Calculated properties

formula; symmetry; case; theory; remark; surface energy [J/m2]
Ag3AuS2; R-3m; (10-11) surface; DFT-r2SCAN; -; 0.26
monoclinic ScP₅(110) surface; P2₁/m, no. 11; -; DFT-r2SCAN; -; 0.69
Sr5Si2N6; C2/c; (110) surface; DFT-r2SCAN; -; 0.95
monoclinic Y₇V₈MoO₃₂(11-1) surface; C2, no. 5; -; DFT-r2SCAN; may be polar; 1.01
tetragonal Ta₂Nb₃(103) surface; I4/mmm, no. 139; -; DFT-r2SCAN; -; 2.49
rock salt cadmium telluride(311) surface; -; -; r2SCAN+rVV10; perhaps lowered by a distortion; 0.39
LaSc2O4; Cmcm; (001) surface; r2SCAN+rVV10; -; 1.52
monoclinic Mg₁₆ZrTi₇O₃₂(001) surface; C2, no. 5; -; DFT-r2SCAN; -; 1.26